| Formula | Space group | Method | Result |
|---|---|---|---|
| MnNiPdO6 | No. 149 | SCAN+rVV10 | energy of formation -1.20 eV/atom |
| NaAgCdGeSe4 | No. 82 | evGW@r2SCAN | calculated smallest direct gap 2.212 eV |